RuNiSi4 [R-3m] was studied in PET-OMat-S (machine-learned potential), where its Voigt–Reuss–Hill shear modulus equals 31.89 GPa, its Young's modulus E in the Hill approximation equals 89.36 GPa, its single-crystal elastic constant C11 equals 185.2 GPa, its single-crystal elastic constant C12 equals 132.3 GPa, its single-crystal elastic constant C13 equals 124.0 GPa and its single-crystal elastic constant C33 equals 226.2 GPa. Within PET-MAD-S 1.6 (machine-learned potential), InGa3Al2Sb6 [Cm] is found to have a Voigt–Reuss–Hill shear modulus of 25.86 GPa and a Young's modulus E in the Hill approximation of 65.72 GPa. Within MACE-MPA-0 (machine-learned potential), wurtzite gallium monoarsenide (on the lattice of AlAs) is found to have a Voigt–Reuss–Hill shear modulus of 32.57 GPa, a Young's modulus E in the Hill approximation of 84.52 GPa, a single-crystal elastic constant C11 of 115.6 GPa, a single-crystal elastic constant C12 of 53.38 GPa, a single-crystal elastic constant C13 of 35.77 GPa and a single-crystal elastic constant C33 of 146.0 GPa. In experiments on unstrained GaAs (F-43m), the Young's modulus is 118 GPa. In experiments on unstrained GaAs (phase not stated), the shear modulus is 46.6 GPa (isotropic average). Within PET-MAD-S 1.6 (machine-learned potential), CuAl [Pm-3m] (remark: doubtful: the cell is unstable against strain in DFT) is found to have a Voigt–Reuss–Hill shear modulus of 31.01 GPa, a Young's modulus E in the Hill approximation of 85.73 GPa, a single-crystal elastic constant C11 of 131.6 GPa, a single-crystal elastic constant C12 of 116.3 GPa and a single-crystal elastic constant C44 of 70.87 GPa. Experiment gives CuAl (body-centred orthorhombic) a Young's modulus of 138 GPa. InGaN2 [P3m1] was studied in GFN1-xTB (tight binding), where its Voigt–Reuss–Hill shear modulus equals 37.67 GPa, its Young's modulus E in the Hill approximation equals 98.65 GPa, its single-crystal elastic constant C11 equals 137.1 GPa, its single-crystal elastic constant C12 equals 59.65 GPa, its single-crystal elastic constant C13 equals 54.67 GPa and its single-crystal elastic constant C33 equals 165.5 GPa. Within MACE-MPA-0 (machine-learned potential), hexagonal cadmium(II) telluride is found to have a Voigt–Reuss–Hill shear modulus of 11.72 GPa, a Young's modulus E in the Hill approximation of 31.44 GPa, a single-crystal elastic constant C11 of 49.78 GPa, a single-crystal elastic constant C12 of 28.60 GPa, a single-crystal elastic constant C13 of 20.28 GPa and a single-crystal elastic constant C33 of 60.01 GPa. As measured, CdTe (F-43m) has a shear modulus of 14 GPa (polycrystal, 298 K) and a Young's modulus of 37.3 GPa. InAg7O4 [P2/m] was studied in SevenNet-l3i5 (machine-learned potential), where its Voigt–Reuss–Hill shear modulus equals 3.92 GPa and its Young's modulus E in the Hill approximation equals 11.37 GPa. Within MACE-MPA-0+D3(BJ) (machine-learned potential), CdAgPO4 [Cmcm] is found to have a Voigt–Reuss–Hill shear modulus of 30.17 GPa, a Young's modulus E in the Hill approximation of 82.63 GPa, a Poisson's ratio from the Hill-averaged bulk and shear moduli of 0.369, an isotropic aggregate VP of 4.977 km s⁻¹, a transverse elastic wave velocity in the polycrystal of 2.265 km s⁻¹ and a Debye temperature from elastic constants of 325.7 K. Sc3Y2N5 [C2/m] was studied in MACE-MPA-0 (machine-learned potential), where its Voigt–Reuss–Hill shear modulus equals 144.7 GPa and its Young's modulus E in the Hill approximation equals 346.1 GPa. Within PET-OMat-S+D3(BJ) (machine-learned potential), Al8Te4Se3S [P3m1] is found to have a Voigt–Reuss–Hill shear modulus of 16.92 GPa, a Young's modulus E in the Hill approximation of 42.24 GPa, a single-crystal elastic constant C11 of 80.24 GPa, a single-crystal elastic constant C12 of 20.95 GPa, a single-crystal elastic constant C13 of 8.86 GPa and a single-crystal elastic constant C33 of 36.52 GPa. Within MACE-MPA-0 (machine-learned potential), TiZrCrN3 [P3m1] is found to have a Voigt–Reuss–Hill shear modulus of 115.7 GPa, a Young's modulus E in the Hill approximation of 299.5 GPa, a single-crystal elastic constant C11 of 389.9 GPa, a single-crystal elastic constant C12 of 161.3 GPa, a single-crystal elastic constant C13 of 173.0 GPa and a single-crystal elastic constant C33 of 383.9 GPa. Ca3SiSe [Imma] was studied in r2SCAN, where its Voigt–Reuss–Hill shear modulus equals 13.77 GPa, its Young's modulus E in the Hill approximation equals 36.56 GPa, its Poisson's ratio from the Hill-averaged bulk and shear moduli equals 0.328, its isotropic aggregate VP equals 4.690 km s⁻¹ and its transverse elastic wave velocity in the polycrystal equals 2.375 km s⁻¹. C [Fd-3m] was studied in PBEsol, where its Voigt–Reuss–Hill shear modulus equals 527.6 GPa, its Young's modulus E in the Hill approximation equals 1139 GPa, its single-crystal elastic constant C11 equals 1071 GPa, its single-crystal elastic constant C12 equals 141.2 GPa and its single-crystal elastic constant C44 equals 574.0 GPa. In experiments on it, the shear modulus is 535.7 GPa (diamond, isotropic polycrystal average), the Young's modulus is 1000 GPa (diamond, type IIa), the C11 is 1076 GPa (diamond, single crystal, 298 K, adiabatic), the C12 is 124 GPa (diamond, single crystal, 298 K, adiabatic) and the C44 is 575.8 GPa (diamond, single crystal, 298 K). In6PAs5 [P3m1] was studied in PET-OMAD-S (machine-learned potential), where its Voigt–Reuss–Hill shear modulus equals 26.35 GPa, its Young's modulus E in the Hill approximation equals 68.19 GPa, its single-crystal elastic constant C11 equals 96.56 GPa, its single-crystal elastic constant C12 equals 37.29 GPa, its single-crystal elastic constant C13 equals 31.29 GPa and its single-crystal elastic constant C33 equals 103.3 GPa. wurtzite indium monophosphide was studied in GFN1-xTB (tight binding), where its Voigt–Reuss–Hill shear modulus equals 25.59 GPa, its Young's modulus E in the Hill approximation equals 68.18 GPa and its energy difference ΔE with respect to the zincblende phase equals 12.57 meV per atom. Experiment gives InP (F-43m) a shear modulus of 34 GPa. Experiment gives InP (zincblende, F-43m) a Young's modulus of 93.8 GPa (isotropic polycrystal average). Within SevenNet-l3i5 (machine-learned potential), CsLaSb2O7 [P4/mmm] is found to have a Voigt–Reuss–Hill shear modulus of 38.23 GPa, a Young's modulus E in the Hill approximation of 97.46 GPa, a single-crystal elastic constant C11 of 188.7 GPa, a single-crystal elastic constant C12 of 23.80 GPa, a single-crystal elastic constant C13 of 41.65 GPa and a single-crystal elastic constant C33 of 88.14 GPa.